First-principles data

beta-Si3N4, Ti atom occupying a Si lattice site adjacent to an interstitial H atom (Ti_Si–H_i), charge -1
functional: DFT-r2SCAN
Bader charge of N (mean over 2 atoms 2.9 Å from the defect's centre): -2.30 e
Bader charge of Si (one atom 3.0 Å from the defect's centre): 3.09 e
Bader charge of Si (mean over 2 atoms 3.1 Å from the defect's centre): 3.08 e
Bader charge of Si (mean over 2 atoms 3.2 Å from the defect's centre): 3.09 e